DFT results

[PBEsol] Rh [Fm-3m], Os on Rh's site at the 1/2⟨110⟩ edge dislocation, Burgers vector 1/2⟨110⟩, line along ⟨112⟩, glide plane (111), one defect per 9.3 Å of line: nearest-neighbor distance of Os in the bulk = 2.66 Å, Lowdin charge of Os, bulk = 0.25 e
[r²SCAN+rVV10] Si32C16O48H32 model of organosilicate glass (SiCOH) in which one bridge in four is CH2, one H2O molecule, static structure, most stable location in one simulation box, center-to-nearest-atom distance in undisturbed glass: 2.35 Å, shortest contact: H···O 2.20 Å (remark: the glass is a bond-switching model): molecular Bader charge = 0.00 e, longest molecular bond length = 0.969 Å, largest shift in position of a host atom = 0.10 Å, strain energy E_strain of the host glass = 0.04 eV
[HSE06 on r²SCAN geometries] gallium(III) nitride [P63mc, no. 186], Sb substituting for N at the I1 intrinsic stacking fault on (0001), q = 0 (remark: not checked against measurements): segregation energy at the site closest to the fault plane (negative = bound) = -0.086 eV, ΔE_seg (most favorable site near the fault, negative = segregation favored) = -0.092 eV
[HSE06] diamond (carbon), Be_C center: zero-phonon transition energy for electron capture by the q = -1 defect = 3.15 eV, lattice relaxation energy for electron capture by the -1 charge state = 0.30 eV, mean energy of the phonons coupled to electron capture by a center of charge -1 = 136 meV, lower bound on the Huang–Rhys factor S for electron capture in charge state -1 = 2.2, classical nonradiative multiphonon (NMP) barrier for electron capture in charge state -1 = 6.89 eV, PL peak position for radiative electron capture by the -1 charge state = 2.85 eV